{"formula": "tetragonal zirconium germanate", "sg": "I-4m2", "xc": "GGA-PBE", "softest optical mode frequency at q = 0 (negative if unstable) [cm-1]": 139.9}